Computed values

crystal  symmetry  theory  result
SrMgAu$_{2}$Ga  I$\bar{4}$m2  DFT-r2SCAN  mean Bader basin volume V$_{Bader}$ of Sr 19.4 Å^3; mean Bader basin volume V$_{Bader}$ of Mg 6.8 Å^3; mean Bader basin volume V$_{Bader}$ of Au 32.9 Å^3; mean Bader basin volume V$_{Bader}$ of Ga 20.0 Å^3
Cu2Pd3Se8  C2/m  DFT-HSE06  calculated energy band gap 0.00 eV